Simulation summary

1. Mn$_{3}$Ge (Pm-3m, No. 221): revTPSS (remark: doubtful: it includes the strain energy of another functional's geometry) heat of formation -0.1 eV/atom
2. BaCaOS (Cmcm): DFT-PBEsol heat of formation -2.3 eV/atom
3. ordered Sc$_{0.5}$Al$_{0.5}$N (R-3m, No. 166): r2SCAN+rVV10 (remark: doubtful: it includes the strain energy of another functional's geometry) heat of formation -1.8 eV/atom
4. tetragonal SrCuO$_{2}$: DFT-PBE heat of formation -1.7 eV/atom
5. TiTaCo$_{3}$Al$_{3}$ (Pmm2, No. 25): DFT (LDA) (remark: doubtful: it includes the strain energy of another functional's geometry) heat of formation -0.3 eV/atom
6. ordered ZnSe$_{0.75}$Te$_{0.25}$ (Cm, No. 8): DFT-PBEsol heat of formation -0.5 eV/atom
7. Ga$_{3}$PAs$_{2}$ (I-4m2, No. 119): DFT (LDA) heat of formation -0.4 eV/atom
8. Sb2SSeTe (R3m): PBE+D3(BJ) heat of formation -0.3 eV/atom
9. CoAgAl2 (P4/mmm): PET-OMat-S (machine-learned potential) heat of formation -0.3 eV/atom
10. Sc$_{2}$ZnSn (P4/mmm, No. 123): DFT-PBE heat of formation -0.5 eV/atom
11. orthorhombic Ni$_{3}$Sb: DFT-PBE (remark: doubtful: it includes the strain energy of another functional's geometry) heat of formation -0.1 eV/atom [observed: formation enthalpy -75.3 kJ/mol (δ)]
12. ordered GeS$_{0.375}$Se$_{0.375}$Te$_{0.25}$ (Pm, No. 6): DFT (LDA) (remark: doubtful: it includes the strain energy of another functional's geometry) heat of formation -0.2 eV/atom
13. ordered In$_{0.75}$Ga$_{0.25}$N (P3m1, No. 156): SevenNet-l3i5 (machine-learned potential) heat of formation 0.0 eV/atom
14. TiW (R3, No. 146): DFT-r2SCAN heat of formation 0.1 eV/atom
15. ordered In$_{0.5}$Sc$_{0.5}$N (P3m1, No. 156): PET-OMat-S (machine-learned potential) heat of formation -0.8 eV/atom
16. V$_{3}$Te$_{4}$ (P6$_{3}$/m, No. 176): MACE-MPA-0 (machine-learned potential) (remark: doubtful: it relaxed to a cell whose proportions differ from the given one's by over 8%) heat of formation -0.3 eV/atom